Simulation summary

With r2SCAN+rVV10, we obtain for Bi3ScSe6 [P21/m] a net spin moment of 0.00 μ_B/atom.
With r2SCAN+rVV10, we obtain for LuBeGe [P-6m2] a net spin moment of 0.00 μ_B/atom.
Calculations on Ag5Au4 [I4/mmm] with r2SCAN yield a net spin moment of 0.00 μ_B/atom.
With r2SCAN, we obtain for PdTe2 [P-3m1] a net spin moment of 0.00 μ_B/atom.
With vdW-DF3-opt2, we obtain for Sr2Te [R-3m] a net spin moment of 0.00 μ_B/atom.
Calculations on Y6O [Pnma] with r2SCAN yield a net spin moment of 0.00 μ_B/atom.
With r2SCAN+rVV10, we obtain for YOs2SiC [Cmcm] a net spin moment of 0.00 μ_B/atom.
Calculations on Zn3Te2Se [Cc] with r2SCAN+rVV10 yield a net spin moment of 0.00 μ_B/atom.